Within LAK on r²SCAN geometries, a Ga atom (bonded to 5 O; 3.37 Å from the defect) at an O vacancy (charge +2; the missing O was bonded to 2 Ga and 2 Zn; nearest metals Ga at 2.1 Å, Zn at 2.2 Å, Zn at 2.5 Å, Ga at 2.6 Å and Ga at 3.4 Å) in amorphous phase of In-Ga-Zn-O with 1:2:1 cation stoichiometry (remark: such values missed their lab check; a learned potential made the glass) is found to have a quadrupole interaction constant C_Q of the ⁷¹Ga nucleus of 20.9 MHz.

The etch step (*O)3Si(NH2) + HF(g) + HF(g) → (*O)3SiF + HF(g) + NH3(g) (HF replacing NH2, with a second HF as the proton's relay) on α-cristobalite SiO2(101) with 4.9 NH2 per nm² (1.63 nm² cell) was studied in r²SCAN+rVV10 (remark: not checked against measurements; the surface is metastable, as it has a lower form), where its simultaneous adsorption energy of both reactant molecules (below zero when bound) equals -1.53 eV, its ΔE (separated reactants → separated products) equals -0.71 eV, its energy of reaction for the most favourable site examined, with reactants and products at infinite separation equals -0.85 eV, its reaction energy from separated reactants to adsorbed products equals -1.60 eV and its ΔE for desorbing both volatile reaction products equals 0.89 eV.

A Zn atom (bonded to 4 O; to 5 O without the defect; 3.85 Å from the defect) at an O vacancy (charge +2; the missing O was bonded to 4 Zn; nearest metals Zn at 1.5 Å, Zn at 1.9 Å, Zn at 2.8 Å, Zn at 2.9 Å and Zn at 3.0 Å) in amorphous In-Zn oxide (In:Zn = 1:3) was studied in r2SCAN (remark: not checked against measurements; a learned potential made the glass; includes a lasting rearrangement of the glass; without the cell's charged background, about 0.2 eV higher per unit of positive charge; with the core hole its sign may differ), where its Zn 1s binding energy shift without final-state effects, relative to the Zn average in the defect-free film equals 0.61 eV and its defect-induced initial-state shift in the Zn 1s binding energy of the same atom equals 0.44 eV.

Within PBEsol on HSE06 geometries, W_Hf–V_Zr in HZO in Pc (polar orthorhombic phase, Hf and Zr in alternate (001) planes, charge -1, spin 1/2, about C1 symmetry, nucleus: Zr with 7 O at 2.04 to 2.31 Å, 3.22 Å from the atom with the most spin) (remark: this charge is never the stable one; the isotropic part is numerically unsure by about 3 MHz; the isotropic part lacks core polarization) is found to have an isotropic hyperfine parameter a for zirconium-91 of 2.35 MHz.

Within rev-vdW-DF2, solid Cu(C5H2F7N2)2 (C5H2F7N2 has SMILES N=C(C(F)=C([NH-])C(F)(F)F)C(F)(F)F) (molecular crystal, space group P42/n, 4 formula units per primitive cell) is found to have an average length of the Cu–N bonds of 1.957 angstrom, a shortest intermolecular fluorine–hydrogen contact distance of 2.36 angstrom, a nearest F–F distance between neighbouring molecules of 2.74 angstrom, a shortest intermolecular fluorine–nitrogen contact distance of 3.03 angstrom and a shortest intermolecular copper–carbon contact distance of 3.58 angstrom.

Within rev-vdW-DF2 with HSE06 band edges, C on P's site in InAl3P4 in P-43m (an ordered alloy, with the pure elements as reservoirs) (remark: not checked against measurements) is found to have a defect formation enthalpy with the Fermi energy at midgap of 2.02 eV and a ground-state defect charge for EF − EV = Eg/2 of -1 e.

H interstitial in an amorphous In-Ge mixed oxide (In:Ge = 5:1 by moles of metal) (155-atom sample no. 2) was studied in r²SCAN + transition-state theory (remark: a learned potential made the glass; the activation energy is too high, to judge by measurements on In-Ga-Zn oxides; corrected for the glass's own relaxation), where its log10 of the defect diffusion coefficient in cm²/s for charge state +1 at 100 °C equals -19.7, its log10 of the defect diffusion coefficient in cm²/s for charge state +1 at 200 °C equals -15.9, its log10 of the defect diffusion coefficient in cm²/s for charge state +1 at 300 °C equals -13.4 and its log10 of the defect diffusion coefficient in cm²/s for charge state +1 at 400 °C equals -11.7.

F incorporated interstitially just under the mixed Ni–Si termination of NiSi(010) (axes b < a < c, the most weakly bound atom of an adsorbed layer of 10.4 F atoms/nm² (6 per cell), with the others left on the surface, most stable site up to 2.15 Å deep) was studied in RPBE on rescaled rev-vdW-DF2 geometries (remark: the same calculation in rev-vdW-DF2 missed its lab check on pure metals; a whole plane shifted sideways, so it may depend on the slab's size; metastable, as a structure with a displaced host atom lies lower; reference state: metastable, as a structure with a displaced host atom lies lower), where its E_rel with respect to F_ads equals 3.47 eV.

CHOH adsorbed on Ir(111) precovered with 2.5 Me-amd per nm² (1.61 nm² cell, Me-amd: N,N'-dimethylacetamidinate) was studied in rev-vdW-DF2 (remark: this method missed its lab check on clean surfaces), where its formation energy w.r.t. CH4(g) + H2O(g) + H2(g) equals 1.12 eV.

Sb_Zn in zinc telluride (charge +1, no free-carrier scattering, 1e20 defects/cm³) was studied in r²SCAN + T-matrix and Boltzmann transport (remark: this method missed its lab check on dopants that give free carriers; the defect's scattering is probably a little low), where its relative reduction in κph (300 K) equals 59 % and its increase in thermal resistivity at 300 K equals 80 m K/kW.

the aqueous-phase reaction of HF2⁻ with Si(SiH3)(OH)2-SiH3 (Si cluster model) that breaks the Si-Si bond (2 further explicit waters, etchant at 1 mol/L, associative path) was studied in DLPNO-CCSD(T)/CBS//B3LYP-D4 plus ωB97M-V/SMD solvation (remark: this method missed its lab check), where its Gibbs energy of activation at 25 °C taken as the largest increase from the reactants or any preceding minimum equals 59.4 kJ/mol and its log₁₀(k_TST/s⁻¹) per bond (25 °C, [etchant] = 1 M) equals 2.4.

the reaction MoO2(acac)2* → MoO(acac)2* + O* on Mo(110) precovered with 9.1 CO per nm² (1.75 nm² cell, acac: acetylacetonate) was studied in harmonic transition-state theory on RPBE//rev-vdW-DF2 (remark: the barrier may be too high, as the path starts above the reactants' lowest state; may be too fast, as any rise to the separated fragments isn't counted; the reactant is unbound in this method, so this means little), where its log10 of the forward rate constant in s⁻¹ at 200 °C equals -1.2, its log10 of the forward rate constant in s⁻¹ at 300 °C equals 1.1 and its log10 of the forward rate constant in s⁻¹ at 400 °C equals 2.7.

Within r²SCAN+rVV10, the TiN/o-Hf0.5Zr0.5O2/TiN stack in short circuit ((001)-oriented Pca2_1 film, Ti-terminated (111) electrodes) (8 cation planes thick, ordered alloy, rock-salt TiN strained to fit the film, abrupt single-domain model, polarization counted from cubic fluorite, polarized from bottom to top, with one added H atom between cation planes 6 and 7 from the bottom, one per 79 Å², neutral cell) (remark: not checked against measurements; the film became distorted at an interface) is found to have a shortest relaxed distance from the inserted H to a Zr of 2.05 angstrom, a shortest relaxed distance from the inserted H to a O of 2.20 angstrom and a shortest relaxed distance from the inserted H to a Hf of 2.02 angstrom.

Within r²SCAN ΔSCF, Be_Ga–Cl_O in β-gallium oxide (charge 0, on the Ga site with 4 O at 1.84 to 1.87 Å and the O site with 3 Ga at 1.84 to 1.94 Å, atom: Be with 3 O at 1.59 to 1.63 Å and 1 Cl at 2.21 Å, part of the defect) (remark: such values missed their lab check, which had only other elements) is found to have a Be 1s core-level shift with respect to Be_Ga in the -1 charge state of 0.56 eV.

an α-In2Se3-type monolayer of Ga2S2Se (S-Ga-Se-Ga-S from the bottom) (relaxed from a polar start, fourfold metal below and sixfold above) was studied in HSE06 on r²SCAN+rVV10 geometries (remark: not checked against measurements), where its calculated bandgap energy equals 1.85 eV.

Within HSE06 on r²SCAN geometries, an O atom (bonded to 2 In and 1 Ga; 3.68 Å from the defect) at interstitial H (charge -1; as a hydroxyl; nearest metals In at 2.6 Å, Ga at 2.6 Å, In at 2.7 Å, Ga at 2.8 Å and In at 2.8 Å) in amorphous In-Ga-Zn oxide (In:Ga:Zn = 2:3:1) (remark: such values missed their lab check; a learned potential made the glass; metals trap two of the electrons, and in HSE06 such forms are almost never as stable as charge +1; includes a lasting rearrangement of the glass) is found to have a ¹⁷O quadrupole coupling constant (C_Q) of 5.73 MHz.